First-principles data

Crystal & Symmetry & System & Theory & Remark & Result \\
\hline
monoclinic hafnium(IV) oxide & #14 & N interstitial, C1-symmetric defect at the 3-fold O site, q = -1 & r2SCAN meta-GGA & the structure may be metastable in r2SCAN & d(N–O) at the defect 1.505 Å; total spin moment m_spin 0 Bohr magnetons \\
surface reaction CHC_ads → CH_ads + C_ads at the Al/Rh-terminated (110) surface of RhAl & - & - & rev-vdW-DF2 & not checked against measurements & energy change of the surface reaction, each species adsorbed on its own 1.53 eV \\
the reaction WOCl4* → WOCl3* + Cl* on Si-terminated tetragonal WSi2(112) & - & - & rev-vdW-DF2 & the barrier may be too low, as DFT didn't follow the whole path; the saddle is mainly another motion than the bond's breaking & transition-state W–Cl bond length for the bond being broken 3.79 Å; magnitude of the TS imaginary frequency with the slab atoms held fixed 13 cm^-1; net atomic Bader charges summed over the adsorbate in the transition state -1.83 e; ΔZPE‡ (forward) -0.01 eV \\
SiCl4 adsorbate on the Si/Ti-terminated Ti5Si3(0001) facet & - & - & rev-vdW-DF2 & the program warned about an electronic state; some starts fell apart, so it may be short-lived & d_min(Cl–Ti), adsorbate Cl to surface Ti 2.40 Å; d_min(Si–Ti), adsorbate Si to surface Ti 2.74 Å; maximum Cl–Si bond distance in the adsorbate 2.41 Å \\
unsupported 8-cation-layer (001) slab cleaved from ferroelectric o-ZrO2 (Pca21) & - & P_s along c, 1 × (F⁻ adsorbed on the + face, F replacing O on the − face) per cell of area 27 Å² & HSE06 on r²SCAN+rVV10 geometries & not checked against measurements & γ_surf (mean of both faces, relative to the crystal and free HF and H2O at 0 K) 0.95 J m⁻²; ΔE vs. bulk m-phase (P21/c) and free HF and H2O at 0 K 260.3 meV per cation; bulk energy of the parent phase with respect to monoclinic P21/c bulk 62.7 meV per cation; electron potential energy in vacuum outside the positive polar surface minus that outside the negative one -0.86 eV \\
(2×1) Si(001) with H termination everywhere else & - & loss peak (mostly the Ge-H stretch of GeH bonded to three Si) in the infrared difference spectrum (after less before, reacting groups only, field normal to the surface, 20 cm-1 line width) of the step I* + H* → HI(g) (at facing atoms of two dimer rows (Si-I and Ge-H)), in-plane cell area of 2.4 nm² & r²SCAN+rVV10 & the product may have lower forms & ν̃_harm 2085 cm^-1 \\
gas-phase dissociation ZrCpCl3⁻ → ZrCpCl2 + Cl⁻ & - & - & ωB97M-V//ωB97X-D3(BJ) & not checked against measurements & ΔE_diss(0 K) 2.28 eV \\
the aqueous cleavage of the Si-O bond of SiF3-OSi(OH)3 (a cluster model of SiO2) by HF with HCl & - & 3 further explicit waters, etchant at 1 mol/L, its parts already together, associative path & r²SCAN-D4/SMD//B3LYP-D4 & this method missed its lab check & ΔG(isolated reactants → Si–O cleavage TS4) at 25 °C 23.3 kJ mol⁻¹; relative Gibbs energy of the post-reaction complex (25 °C, separated reactants as zero) 19.2 kJ mol⁻¹ \\
wurtzite AlN & P63mc & Sn on Al's site, net spin 0 μB at charge +1 and 1 μB at charge 0 & HISS & one charge is never the lowest (negative U); such barriers missed their lab check, and real ones can be far lower & Marcus activation energy for electron capture by the defect in charge state +1 0.00 eV \\
a-InGaZnO4 cooled at a rate of 270 × 10¹² K/s & - & Ga atom (bonded to 4 O; 3.52 Å from the defect) at an O vacancy holding one H (charge -1; as H on metal; the missing O was bonded to 1 In, 1 Ga and 2 Zn; nearest metals Zn at 1.7 Å, Zn at 1.8 Å, Ga at 1.8 Å, In at 2.6 Å and Zn at 3.3 Å) & HSE06 on r²SCAN geometries & such values missed their lab check; a learned potential made the glass; it may ionize in a larger cell; metals trap two of the electrons, and in HSE06 such forms are almost never as stable as charge +1 & ⁷¹Ga quadrupole coupling C_Q (eQV_zz/h) 14.2 MHz \\
bare C54-TiSi2(001) & - & surface Ti atom (bonded to 7 Si, and to F of the adsorbate; 0.1 Å above the adsorbate-free surface's top heavy atom) beside intact adsorbed MoF6, coverage 0.64 per nm² & r²SCAN+rVV10 & the thin slab distorts; the surface is metastable, as it has a lower form; partly dissociated, with a bond stretched by over 18%; at best metastable, as a reacted form is lower; a bond of the surface opens & shortest Ti–Si bond length 2.53 Å; d_max(Ti–Si) 2.84 Å; length of the Ti-F bond to the adsorbed species 1.93 Å \\
HF-assisted hydrolysis of the Si–O bond in the SiO2 cluster model Si(OH)F2-OSiH3 in aqueous solution & - & explicit solvation by 3 further H2O, 1 mol dm⁻³ etchant, by an associative mechanism & LC-ωPBE-D3(BJ)/SMD//B3LYP-D4 & this method missed its lab check & Gibbs free energy of the reactant complex relative to the separated reactants at 25 °C 19.5 kJ mol⁻¹; Gibbs free energy of the first transition state (Si-O bond formation) relative to the separated reactants at 25 °C 46.2 kJ mol⁻¹; Gibbs energy change from the separated reactants to the first intermediate (adduct) at 25 °C 28.9 kJ mol⁻¹; Gibbs energy ΔG at 25 °C of transition state 2 (3 hydrogen transfers) referenced to infinitely separated reactants 45.5 kJ mol⁻¹; Gibbs energy ΔG of the 2nd intermediate (addition complex) relative to the infinitely separated reactants at 25 °C 37.4 kJ mol⁻¹; free energy of the H-transfer transition state TS3 relative to the isolated reactants at 25 °C 50.6 kJ mol⁻¹ \\
4H-carborundum & #186 & Cr substituting for C, chromium shifted off the quasicubic carbon position in the 4H phase, akin to an interstitial with an adjacent vacancy, net charge +1, 3 unpaired electrons & HSE06 (partly with r²SCAN force constants) + T-matrix & not checked against measurements; the defect's scattering is probably a little low; a weak resonance can come from the cell's size; leaves out scattering by the defect's spin or reorientation; from a small supercell, whose images affect the defect strongly & resonance frequency for phonon scattering 4.5 THz \\
amorphous In-Zn oxide (In:Zn = 5:1) & - & O atom (bonded to 4 In at 2.15 to 2.31 Å) (the lower in coupling of 2 such), defect-free, quenched sample 1 & LAK on r²SCAN geometries & such values missed their lab check; a learned potential made the glass; the sign means little, as η is near 1 & electric quadrupole coupling constant C_Q of the O-17 nucleus 2.28 MHz \\
TaI5 adsorbed on α-cristobalite SiO2(101) with 4.9 single silanols per nm² & - & coverage 0.61 per nm², intact & RPBE-D3//r²SCAN+rVV10 & the same calculation in r2SCAN+rVV10 missed its lab check & adsorption energy (negative if bound) -0.89 eV \\
LaPdAs & #194 & relaxed using the r2SCAN functional & PBEsol + Boltzmann transport with a constant mean free path & not checked against measurements & orbital magnetoresistance with the field perpendicular to the current (three-axis average, field × mean free path = 100 T nm) 2.0 %; orbital magnetoresistance with the field perpendicular to the current (three-axis average, field × mean free path = 1000 T nm) 110 %; longitudinal orbital magnetoresistance Δρ/ρ at Bℓ = 100 T nm, averaged over three axes 0.067 %; longitudinal orbital magnetoresistance Δρ/ρ at Bℓ = 1000 T nm, averaged over three axes 1.4 % \\